Crystal	Space group	System	Method	Remark	Result
ZrSiO₄ (zirconium(IV) silicate)	I4₁/amd, #141	Liᵢ center	r2SCAN with HSE06 band edges + a polaron self-interaction correction	a lower state may be missing; such peaks were too low in GaN	photoluminescence peak energy for radiative recombination of a valence-band hole with the defect in charge state 0 4.46 eV
InAl7N8	Cm	Be on Al's site, an ordered alloy, on the 4b site with 4 N neighbours at a mean 1.89 Å	r2SCAN with HSE06 band edges + a polaron self-interaction correction	such peaks were too low in GaN; this method missed its lab check on levels	emission maximum assuming radiative electron capture by a center of charge 0 2.21 eV
4H-carborundum	P6₃mc, #186	Li_C center, on the 2a site with 4 Si neighbours at a mean 1.89 Å	r2SCAN with HSE06 band edges	such peaks were too low in GaN	photoluminescence peak energy for radiative recombination of a valence-band hole with the defect in charge state +1 1.04 eV
Al7BN8	Cm	interstitial Mg, an ordered alloy	r2SCAN with HSE06 band edges	a lower state may be missing; the guest may have taken a host atom's site; the carriers may be the host's own; such peaks were too low in GaN	photoluminescence peak energy for radiative recombination of a valence-band hole with the defect in charge state +1 1.59 eV
molybdenite (moly disulfide)	P6₃/mmc, #194	Crᵢ center	r2SCAN+rVV10 with HSE06 band edges	a lower state may be missing; a charge may not be stable; such peaks were too low in GaN	emission maximum assuming radiative electron capture by a center of charge +2 1.20 eV
beta-gallium sesquioxide	C2/m, #12	Niᵢ center	r2SCAN with HSE06 band edges	a lower state may be missing; such peaks were too low in GaN	photoluminescence peak energy for radiative recombination of a valence-band hole with the defect in charge state +1 0.92 eV
ZnInGaO₄ (IGZO)	R3m, #160	Re_Zn center	r2SCAN with HSE06 band edges	an unsure finite-size correction; such peaks were too low in GaN	emission maximum assuming radiative electron capture by a center of charge +4 1.21 eV
alpha-germanium(II) selenide	-	Niᵢ center	r2SCAN+rVV10 with HSE06 band edges	a lower state may be missing; such peaks were too low in GaN	emission maximum assuming radiative electron capture by a center of charge +1 0.68 eV
cubic diamond (carbon)	-	substitutional vanadium atom	r2SCAN with HSE06 band edges	such peaks were too low in GaN; this method missed its lab check on levels	photoluminescence peak energy for radiative recombination of a valence-band hole with the defect in charge state -1 3.03 eV
monoclinic HfO2	P21/c	interstitial B	r2SCAN with HSE06 band edges	a lower state may be missing; such peaks were too low in GaN	photoluminescence peak energy for radiative recombination of a valence-band hole with the defect in charge state -1 3.24 eV
tetragonal BaTiO3	P4mm	In on Ba's site	r2SCAN with HSE06 band edges	the perfect host is probably unstable at 0 K; such peaks were too low in GaN; this method missed its lab check on levels	photoluminescence peak energy for radiative recombination of a valence-band hole with the defect in charge state 0 1.59 eV
GeAsSe	Pnna	interstitial C	r2SCAN+rVV10 with HSE06 band edges	a lower state may be missing; such peaks were too low in GaN	emission maximum assuming radiative electron capture by a center of charge +1 1.14 eV
ZnTe (zinc telluride)	-	Si_Te center	r2SCAN+rVV10 with HSE06 band edges	such peaks were too low in GaN	emission maximum assuming radiative electron capture by a center of charge -1 0.95 eV
sapphire (aluminum(III) oxide)	-	Pt_Al center	r2SCAN with HSE06 band edges	such peaks were too low in GaN	photoluminescence peak energy for radiative recombination of a valence-band hole with the defect in charge state 0 2.71 eV
cassiterite (tin(IV) oxide)	-	N_O center	r2SCAN with HSE06 band edges	such peaks were too low in GaN; this method missed its lab check on levels	photoluminescence peak energy for radiative recombination of a valence-band hole with the defect in charge state -1 1.70 eV
YAG (yttrium aluminium garnet)	-	Mo_Y center	r2SCAN with HSE06 band edges	such peaks were too low in GaN	photoluminescence peak energy for radiative recombination of a valence-band hole with the defect in charge state 0 2.73 eV
AlSb (aluminium antimonide)	-	H_Sb center	r2SCAN+rVV10 with HSE06 band edges	a charge may not be stable; such peaks were too low in GaN	photoluminescence peak energy for radiative recombination of a valence-band hole with the defect in charge state -1 0.46 eV
InP (indium monophosphide)	-	Ir_In center	r2SCAN+rVV10 with HSE06 band edges	such peaks were too low in GaN	photoluminescence peak energy for radiative recombination of a valence-band hole with the defect in charge state 0 0.58 eV
ScAl₇N₈	Cm, #8	S_N center, an ordered alloy, on the 2a site with 4 Al neighbours at a mean 1.94 Å	r2SCAN with HSE06 band edges + a polaron self-interaction correction	such peaks were too low in GaN; this method missed its lab check on levels	photoluminescence peak energy for radiative recombination of a valence-band hole with the defect in charge state 0 4.18 eV
B-Ta2O5	C2/c	interstitial Fe	r2SCAN with HSE06 band edges	a lower state may be missing; such peaks were too low in GaN	photoluminescence peak energy for radiative recombination of a valence-band hole with the defect in charge state +2 1.65 eV
rhombohedral YOF	R-3m	In on Y's site	r2SCAN with HSE06 band edges	such peaks were too low in GaN	photoluminescence peak energy for radiative recombination of a valence-band hole with the defect in charge state -2 3.51 eV
ferroelectric LiNbO3	R3c	interstitial Ni	r2SCAN with HSE06 band edges	a lower state may be missing; such peaks were too low in GaN	emission maximum assuming radiative electron capture by a center of charge +4 2.07 eV
bixbyite diindium trioxide	Ia3̄, #206	Ru_In center, on the 8a site with 6 O neighbours at a mean 2.18 Å	r2SCAN with HSE06 band edges	such peaks were too low in GaN	photoluminescence peak energy for radiative recombination of a valence-band hole with the defect in charge state +1 1.14 eV
PbZrO3	Pbam	Ag on Pb's site, on the 4h site with 8 O neighbours at a mean 2.73 Å	r2SCAN with HSE06 band edges	such peaks were too low in GaN; this method missed its lab check on levels	emission maximum assuming radiative electron capture by a center of charge +1 1.78 eV
2H-tungsten(IV) sulfide	P6₃/mmc, #194	Ruᵢ center	r2SCAN+rVV10 with HSE06 band edges	a lower state may be missing; such peaks were too low in GaN	photoluminescence peak energy for radiative recombination of a valence-band hole with the defect in charge state -1 0.73 eV
monoclinic zirconium(IV) oxide	P2₁/c, #14	Nb_Zr center	r2SCAN with HSE06 band edges	such peaks were too low in GaN; this method missed its lab check on levels	photoluminescence peak energy for radiative recombination of a valence-band hole with the defect in charge state 0 3.12 eV
HfZrO₄ (hafnium zirconate)	Cmmm, #65	Pb_Hf center	r2SCAN with HSE06 band edges	such peaks were too low in GaN	emission maximum assuming radiative electron capture by a center of charge -1 1.68 eV
ζ-diniobium pentoxide	-	P_O center, on the 4e site with 2 Nb neighbours at a mean 1.93 Å	r2SCAN with HSE06 band edges	a lower state may be missing; such peaks were too low in GaN; this method missed its lab check on levels	photoluminescence peak energy for radiative recombination of a valence-band hole with the defect in charge state -1 2.07 eV
2H-molybdenum(IV) telluride	P6₃/mmc, #194	Al_Mo center	r2SCAN+rVV10 with HSE06 band edges	a charge may not be stable; such peaks were too low in GaN; this method missed its lab check on levels	emission maximum assuming radiative electron capture by a center of charge 0 0.52 eV
WO₃ (tungstia)	P2₁/c, #14	S_O center, on the 4e site with 2 W neighbours at a mean 1.97 Å	r2SCAN with HSE06 band edges	a lower state may be missing; such peaks were too low in GaN	photoluminescence peak energy for radiative recombination of a valence-band hole with the defect in charge state 0 0.98 eV
zinc-blende cadmium monosulfide	F4̄3m, #216	Pᵢ center	r2SCAN with HSE06 band edges	a lower state may be missing; a charge may not be stable; such peaks were too low in GaN	emission maximum assuming radiative electron capture by a center of charge +2 0.49 eV
GeSi3	P-4m2	Na on Si's site, an ordered alloy, on the 2g site with 2 Si + 2 Ge neighbours at a mean 2.38 Å	r2SCAN with HSE06 band edges	such peaks were too low in GaN; this method missed its lab check on levels	emission maximum assuming radiative electron capture by a center of charge +1 0.49 eV